Simulation summary

## BiNb3O9 (space group P21/m), start: r²SCAN
GW (G₀W₀@r2SCAN) results
calculated bandgap: 3.58 eV